{"compound": "fluorinated (1̄11) surface of monoclinic ZrO₂ with 18.0 F atoms per nm²", "system": "top Zr atom (originally bonded to 6 F; already out on the surface, 6.4 Å from its lattice site) carrying 3 NH2 (the surface has 3 F fewer), reconstructed surface, 1.33 nm² cell", "method": "r²SCAN+rVV10", "remark": "includes a rearrangement of the surface; the surface has many rebuilt forms, and lower ones may exist; the surface is metastable, as it has a lower form", "Bader charge of the Zr atom [e]": 2.68, "total Bader charge on the ligands [e]": -1.68, "displacement of the Zr atom away from the surface [angstrom]": -0.80, "shortest bond length between the Zr atom and the surface [angstrom]": 2.04, "number of remaining Zr–surface bonds": 2}